| formula | system | functional | remark | Ni 2p3/2 binding energy shift relative to the substrate peak [eV] |
|---|---|---|---|---|
| bare NiSi(010), in the setting Pnma, whose b is the shortest axis | surface Ni atom (bonded to 4 Si, and to N of the adsorbate; 0.2 Å above the adsorbate-free surface's top heavy atom) beside intact adsorbed NF3, coverage 0.89 per nm² | PBEsol ΔSCF on r2SCAN+rVV10 geometries | its lab check passed, but had no case like this; the thin slab distorts; the surface is metastable, as it has a lower form; at best metastable, as a reacted form is lower | -0.66 |